formula, symmetry, system, method, surface energy [J/m2]
Li2TiO3(010) slab, C2/c, 12.8 Å film, PET-OMat-S+D3(BJ) (machine-learned potential), 2.5